Computed values

| Crystal | Space group | Case | Method | Remark | Result |
|---|---|---|---|---|---|
| InGaZnO4 (amorphous, quench rate = 3 K/ps) | - | O atom (bonded to 3 Ga; 3.31 Å from the defect) at an O vacancy (charge +2; the missing O was bonded to 1 In and 1 Ga; nearest metals In at 2.3 Å, Zn at 2.9 Å, Ga at 3.1 Å, In at 3.2 Å and In at 3.3 Å) | r²SCAN | such values missed their lab check; a learned potential made the glass; includes a lasting rearrangement of the glass | C_Q(¹⁷O) 4.37 MHz; electric-field-gradient (EFG) asymmetry η 0.39 |
| Ni (nickel) | Fm-3m | P hopping between interstitial positions, ferromagnetic | RPBE | not checked against measurements | migration barrier for 3D diffusion without ZPE correction 1.03 eV; ZPE-corrected migration barrier for 3D diffusion 1.01 eV |
| thermal ALD of MoSi2 on Mo/Si-terminated tetragonal MoSi2(110) from Mo(PF3)6, then SiH3Cl | - | doses: 10 Pa for 2 s then 100 Pa for 10 s, with 5 s purges | a mean-field microkinetic model on r2SCAN+rVV10//rev-vdW-DF2 (worse than guessing on published processes) | this model missed its lab check; no growth of MoSi2; that may be false, as this functional puts deposition too far uphill | net growth per cycle (GPC) of Mo at 100 °C 0.00 atoms/nm²; net growth per cycle (GPC) of Si at 100 °C 0.00 atoms/nm²; net growth per cycle (GPC) of Mo at 200 °C 0.00 atoms/nm²; net growth per cycle (GPC) of Si at 200 °C 0.00 atoms/nm²; net growth per cycle (GPC) of Mo at 300 °C 0.00 atoms/nm²; net growth per cycle (GPC) of Si at 300 °C 0.00 atoms/nm² |
| SiCl4* scission to SiCl3* + Cl* on Si-terminated NbSi2 (10-12) precovered by 9.1 Cl nm⁻² | - | 1.53 nm² cell | r2SCAN+rVV10//rev-vdW-DF2 | the same calculation in rev-vdW-DF2 missed its lab check on clean surfaces' barriers; the surface itself rearranges; the layer rearranges into a lower form than its reference; the layer has a lower arrangement that the search missed; the barrier may be too high, as the path starts above the reactants' lowest state; counts from the reactant's rearranged layer; the top may be too high, as its layer is in a higher form than the reactant's; the search may have missed a lower arrangement of the layer; may include a further rebuilding of the surface; the barrier may be too low, as DFT didn't follow the whole path | transition-state energy relative to the adsorbed reactant 2.35 eV |